Task: estimate the PBEsol+SOC result for a (11-20)-oriented surface of Mg2NiO3 [P-3m1] (thickness t = 4.5 Å).
Answer: maximum spin magnetic moment on a single atom 1.172 Bohr magnetons and maximum absolute m_orb over all atomic sites 0.164 Bohr magnetons

Q: What does HSE06 give for a (100)-oriented surface of Pb2HfRuO6 [I4/m] (thickness t = 11.3 Å)?
A: The maximum spin magnetic moment on a single atom is 1.313 Bohr magnetons.

Task: estimate the r2SCAN result for the As_Se defect (site 5 of 5) in Mg3Cd3Se5Te [P3m1] (1 in every 20 substituted).
Answer: maximum spin magnetic moment on a single atom 0.313 Bohr magnetons

Q: What does r2SCAN give for Ba3Fe2O5Br2 [I213] (remark: not the ground state)?
A: The maximum spin magnetic moment on a single atom is 3.800 Bohr magnetons.

Task: estimate the PBEsol result for M'-gadolinium tantalate.
Answer: maximum spin magnetic moment on a single atom 6.803 Bohr magnetons

Q: What does mTASK give for KNaMnH6 [F-43m]?
A: The maximum spin magnetic moment on a single atom is 3.495 Bohr magnetons.

Q: What does r2SCAN give for Rb2VF5 [Immm]?
A: The maximum spin magnetic moment on a single atom is 1.866 Bohr magnetons.

Task: estimate the r²SCAN+rVV10 result for the Na_Bi defect (site 2 of 2) in SrBi2O4 [C2/m] (1 in every 8 substituted).
Answer: maximum spin magnetic moment on a single atom 0.845 Bohr magnetons